First-principles data

- (Sr, Ti)-codoped w-GaN with Sr on 12.5% and Ti on 12.5% of cation sites, stress-free, one quasi-random Ga36Sr6Ti6N48 cell: HSE (remark: the same calculation in r2SCAN+rVV10 missed its lab check) high-frequency dielectric constant perpendicular to the c axis 5.59, ε_zz^∞ (z ∥ c) 5.72
- (Be, Hf)-codoped w-GaN with Be on 12.5% and Hf on 12.5% of cation sites, stress-free, one quasi-random Ga36Be6Hf6N48 cell: r²SCAN (remark: the same calculation in r2SCAN+rVV10 missed its lab check) high-frequency dielectric constant perpendicular to the c axis 5.62, ε_zz^∞ (z ∥ c) 5.84
- (Zn, Zr)-codoped w-AlN with Zn on 8.33% and Zr on 8.33% of cation sites, stress-free, one quasi-random Al40Zn4Zr4N48 cell: r2SCAN+rVV10 (remark: this method missed its lab check) high-frequency dielectric constant perpendicular to the c axis 4.70, ε_zz^∞ (z ∥ c) 4.97
- (Ca, Ta)-codoped w-AlN with Ca on 33.3% and Ta on 16.7% of cation sites, stress-free, one quasi-random Al24Ca16Ta8N48 cell: r²SCAN (remark: the same calculation in r2SCAN+rVV10 missed its lab check) high-frequency dielectric constant perpendicular to the c axis 5.26, ε_zz^∞ (z ∥ c) 5.49
- (Zn, Ti)-codoped w-AlN with Zn on 16.7% and Ti on 16.7% of cation sites, (0001) film at +2% biaxial strain, one quasi-random Al32Zn8Ti8N48 cell: LDA (remark: the same calculation in r2SCAN+rVV10 missed its lab check) high-frequency dielectric constant perpendicular to the c axis 5.78, ε_zz^∞ (z ∥ c) 6.19
- wurtzite AlN with Cr on 16.7% of the cation sites, stress-free, one quasi-random Al40Cr8N48 cell: r²SCAN (remark: the same calculation in r2SCAN+rVV10 missed its lab check; the gap is narrow, which makes responses unsure) high-frequency dielectric constant perpendicular to the c axis 6.35, ε_zz^∞ (z ∥ c) 7.33
- Ga0.75Sc0.25N (wurtzite), Gd content 8.33% of cation sites, stress-free, one quasi-random Ga32Sc12Gd4N48 cell: r²SCAN (remark: the same calculation in r2SCAN+rVV10 missed its lab check) high-frequency dielectric constant perpendicular to the c axis 5.88, ε_zz^∞ (z ∥ c) 6.00
- AlN (wurtzite), B content 4.17% of cation sites, stress-free, one quasi-random Al46B2N48 cell: r²SCAN (remark: the same calculation in r2SCAN+rVV10 missed its lab check) high-frequency dielectric constant perpendicular to the c axis 4.22, ε_zz^∞ (z ∥ c) 4.40
- AlN (wurtzite), Y content 16.7% of cation sites, (0001) film at -2% biaxial strain, one quasi-random Al40Y8N48 cell: GGA-PBEsol (remark: the same calculation in r2SCAN+rVV10 missed its lab check) high-frequency dielectric constant perpendicular to the c axis 5.13, ε_zz^∞ (z ∥ c) 5.32
- (Mg, Sn)-codoped w-GaN with Mg on 8.33% and Sn on 8.33% of cation sites, stress-free, one quasi-random Ga40Mg4Sn4N48 cell: r²SCAN (remark: the same calculation in r2SCAN+rVV10 missed its lab check) high-frequency dielectric constant perpendicular to the c axis 5.54, ε_zz^∞ (z ∥ c) 5.74
- AlN (wurtzite), Sc content 16.7% of cation sites, (0001) film at -3% biaxial strain, one quasi-random Al40Sc8N48 cell: r2SCAN+rVV10 (remark: this method missed its lab check) high-frequency dielectric constant perpendicular to the c axis 4.56, ε_zz^∞ (z ∥ c) 4.79
- wz-GaN with Si and compensating vacancies on 12.5% and 4.17% of the cation lattice sites, respectively, stress-free, one quasi-random Ga40Si6N48 cell: LDA (remark: the same calculation in r2SCAN+rVV10 missed its lab check) high-frequency dielectric constant perpendicular to the c axis 5.45, ε_zz^∞ (z ∥ c) 5.63